Simulation summary

DFT-PBE run on CsO3Cl (No. 31), +1.5% (100) biaxial strain finished: energy relative to the unstrained structure = 0.022 meV/atom, average in-plane normal stress (+ tensile, − compressive) = 0.191 GPa
DFT-PBEsol run on Ag2NiSn (P4/nmm), -4.5% biaxial strain in the (001) plane (remark: doubtful) finished: energy relative to the unstrained structure = 13.54 meV/atom
SevenNet-l3i5 (machine-learned potential) run on Mn2FeNi (No. 99), +4.5% [100] uniaxial strain, lateral dimensions fixed finished: energy relative to the unstrained structure = 36.52 meV/atom, uniaxial tensile stress (negative in compression) = 18.78 GPa
Stillinger-Weber (force field) run on wurtzite gallium nitride (No. 186), uniaxial strain ∥ [1-100]: +2% finished: energy relative to the unstrained structure = 4.011 meV/atom, uniaxial tensile stress (negative in compression) = 5.646 GPa
PET-OMat-S (machine-learned potential) run on rocksalt cadmium selenide, uniaxial strain ∥ [111]: +3.6% finished: energy relative to the unstrained structure = 6.958 meV/atom, uniaxial tensile stress (negative in compression) = 2.643 GPa
DFT-PBE run on PdNiSi2 (Pmn21), -1.5% uniaxial strain along [010] (remark: doubtful) finished: energy relative to the unstrained structure = 1.862 meV/atom
DFT-PBEsol run on YSc5GaN7 (No. 8), +0.8% (001) biaxial strain finished: energy relative to the unstrained structure = 1.775 meV/atom, average in-plane normal stress (+ tensile, − compressive) = 3.243 GPa
SevenNet-l3i5 (machine-learned potential) run on Ir11Ni (No. 187), uniaxial strain ∥ [1-100]: +1.2% finished: energy relative to the unstrained structure = 1.947 meV/atom, uniaxial tensile stress (negative in compression) = 3.601 GPa
DFT-r2SCAN run on monoclinic zirconia (No. 14), +2% [010] uniaxial strain, lateral dimensions fixed (remark: doubtful: it includes the strain energy of another functional's geometry) finished: energy relative to the unstrained structure = 1.035 meV/atom
PET-OMat-S (machine-learned potential) run on Bi2RuFeO6 (No. 146), +6.75% shear deformation between [1-100] and [0001] finished: energy relative to the unstrained structure = 6.857 meV/atom, shear stress τ = 2.498 GPa
PET-OMat-S (machine-learned potential) run on ordered TiSi0.75Ge0.25 (No. 10), +2.4% (001) biaxial strain finished: energy relative to the unstrained structure = 7.653 meV/atom, average in-plane normal stress (+ tensile, − compressive) = 3.244 GPa
MACE-MPA-0 (machine-learned potential) run on Nb2AsP (Pc), +1.5% biaxial strain in the (001) plane finished: energy relative to the unstrained structure = 7.922 meV/atom, average in-plane normal stress (+ tensile, − compressive) = 4.971 GPa
RPBE run on Sc3AlN4 (Cmmm), +0.8% biaxial strain in the (001) plane finished: energy relative to the unstrained structure = 2.031 meV/atom, average in-plane normal stress (+ tensile, − compressive) = 3.604 GPa
PET-OMAD-S (machine-learned potential) run on CdGeI6, sheet, -0.8% biaxial strain in its plane finished: energy relative to the unstrained structure = 0.457 meV/atom, average in-plane stress (tensile positive) = -0.170 N/m
PET-OMat-S (machine-learned potential) run on CaSrTi2O6 (No. 38), -3% biaxial strain parallel to (001), zero out-of-plane strain finished: energy relative to the unstrained structure = 27.82 meV/atom, average in-plane normal stress (+ tensile, − compressive) = -13.15 GPa
PET-MAD-S 1.6 (machine-learned potential) run on K3Na2Cl5 (Immm), -0.5% uniaxial strain along [010] finished: energy relative to the unstrained structure = 0.097 meV/atom, uniaxial tensile stress (negative in compression) = -0.236 GPa
Vashishta (force field) run on silica (SiO2) (No. 46), +1.5% shear deformation between [001] and [100] finished: energy relative to the unstrained structure = 0.157 meV/atom, shear stress τ = 0.195 GPa
r2SCAN+SOC run on KCdSb (No. 129), uniaxial strain ∥ [110]: -1.5% finished: energy relative to the unstrained structure = 0.899 meV/atom, uniaxial tensile stress (negative in compression) = -0.603 GPa
MACE-MPA-0 (machine-learned potential) run on HfNb2TiO8 (No. 35), +4.5% biaxial strain parallel to (010), zero out-of-plane strain finished: energy relative to the unstrained structure = 63.05 meV/atom, average in-plane normal stress (+ tensile, − compressive) = 16.22 GPa
DFT-PBE run on ordered Ge1.5Si1.5N4 (No. 9), -0.75% (001) biaxial strain finished: energy relative to the unstrained structure = 1.631 meV/atom, average in-plane normal stress (+ tensile, − compressive) = -2.979 GPa
GFN1-xTB (tight binding) run on GeC5Si2 (No. 8), +2% [100] uniaxial strain, lateral dimensions fixed finished: energy relative to the unstrained structure = 6.327 meV/atom, uniaxial tensile stress (negative in compression) = 10.07 GPa
MACE-MPA-0 (machine-learned potential) run on Cu3NbSe2S2 (No. 35), -0.5% (001) biaxial strain finished: energy relative to the unstrained structure = 0.321 meV/atom, average in-plane normal stress (+ tensile, − compressive) = -0.462 GPa
DFT (LDA) run on ordered InP0.5As0.5 (No. 115), +2.25% biaxial strain parallel to (001), zero out-of-plane strain finished: energy relative to the unstrained structure = 10.93 meV/atom, average in-plane normal stress (+ tensile, − compressive) = 2.853 GPa
SevenNet-l3i5 (machine-learned potential) run on dicopper tin trisulfide (Cu2SnS3) (No. 8), uniaxial strain ∥ [100]: -1% finished: energy relative to the unstrained structure = 0.337 meV/atom, uniaxial tensile stress (negative in compression) = -0.521 GPa
PET-OMAD-S+D3(BJ) (machine-learned potential) run on ordered GaTe0.5Se0.5 (No. 160), -2.4% (0001) biaxial strain finished: energy relative to the unstrained structure = 9.282 meV/atom, average in-plane normal stress (+ tensile, − compressive) = -2.565 GPa
MEAM (force field) run on MnFeCo2 (No. 99), uniaxial strain ∥ [100]: -1% finished: energy relative to the unstrained structure = 0.635 meV/atom, uniaxial tensile stress (negative in compression) = -1.797 GPa
CHGNet 0.3.0 (machine-learned potential) run on chalcopyrite CuGaS2 (I-42d), +2.4% biaxial strain in the (100) plane finished: energy relative to the unstrained structure = 1.987 meV/atom, average in-plane normal stress (+ tensile, − compressive) = 0.686 GPa
PET-OMat-S (machine-learned potential) run on Hf2WTiO8 (Pm), -2.4% biaxial strain in the (001) plane finished: energy relative to the unstrained structure = 12.82 meV/atom, average in-plane normal stress (+ tensile, − compressive) = -6.964 GPa
PET-MAD-S 1.6 (machine-learned potential) run on ordered Hf0.25Ti0.75O2 (No. 10), +2.4% biaxial strain parallel to (001), zero out-of-plane strain finished: energy relative to the unstrained structure = 19.87 meV/atom, average in-plane normal stress (+ tensile, − compressive) = 11.69 GPa
GFN1-xTB (tight binding) run on ordered Ga0.5Al0.5As (No. 156), +1.5% biaxial strain parallel to (0001), zero out-of-plane strain finished: energy relative to the unstrained structure = 4.611 meV/atom, average in-plane normal stress (+ tensile, − compressive) = 2.062 GPa
MACE-MPA-0+D3(BJ) (machine-learned potential) run on Bi3SbTe6 (No. 160), -2% (0001) biaxial strain finished: energy relative to the unstrained structure = 4.852 meV/atom, average in-plane normal stress (+ tensile, − compressive) = -1.193 GPa
DFT-PBE run on B2AsSb (P3m1), -0.8% biaxial strain in the (0001) plane finished: energy relative to the unstrained structure = 2.142 meV/atom, average in-plane normal stress (+ tensile, − compressive) = -2.487 GPa